{"formula": "Al2CrS4", "sg": "I-4", "xc": "r2SCAN", "average atomic basin volume of aluminum from Bader analysis [Å^3]": 5.2, "average atomic basin volume of chromium from Bader analysis [Å^3]": 14.2, "average atomic basin volume of sulfur from Bader analysis [Å^3]": 32.2}